Task: estimate the DFT-PBEsol result for Hg2Zn4Se3Te3 (P3m1).
Answer: lowest optical-branch frequency at the BZ center (negative for an imaginary mode) 18.97 cm-1

Task: estimate the DFT-PBE result for SrZnSi3 (I4mm) (on the lattice of SrAuSi3).
Answer: lowest optical-branch frequency at the BZ center (negative for an imaginary mode) 105.2 cm-1

Q: What does DFT-PBE give for ordered Cs0.2K0.8 (C2/m, #12)?
A: The lowest optical-branch frequency at the BZ center (negative for an imaginary mode) is 19.56 cm-1.

Task: estimate the PBE+D3(BJ) result for Ba5Ge3H (I4/mcm, #140).
Answer: lowest optical-branch frequency at the BZ center (negative for an imaginary mode) 22.11 cm-1